Computed values

RePt$_{5}$ (space group #65)
functional: DFT (PBEsol)
remark: without LO-TO splitting
highest Γ-point phonon frequency: 192 cm⁻¹

Re$_{3}$N (space group #187)
functional: HSE06 hybrid DFT
remark: without LO-TO splitting
highest Γ-point phonon frequency: 557 cm⁻¹

CMo$_{2}$ (space group #164), +0.75% (10$\bar{1}$0) biaxial strain
functional: r2SCAN meta-GGA
remark: without LO-TO splitting
highest Γ-point phonon frequency: 600 cm⁻¹

Cu$_{2}$HgSiS$_{4}$ (space group #121)
functional: r2SCAN meta-GGA
remark: without LO-TO splitting
highest Γ-point phonon frequency: 505 cm⁻¹

LiFeF$_{6}$ (space group #148)
functional: DFT-LDA
remark: without LO-TO splitting
highest Γ-point phonon frequency: 686 cm⁻¹

BaRuNiGe$_{2}$ (space group #119)
functional: HSE06 hybrid DFT
remark: without LO-TO splitting
highest Γ-point phonon frequency: 290 cm⁻¹

Cu$_{3}$Sn (space group #139)
functional: MACE-MPA-0 (machine-learned potential)
remark: without LO-TO splitting
highest Γ-point phonon frequency: 196 cm⁻¹

NaLiTa2S4 (space group P-3m1), -0.5% biaxial strain in the (0001) plane
functional: PET-OMAD-S (machine-learned potential)
remark: without LO-TO splitting
highest Γ-point phonon frequency: 378 cm⁻¹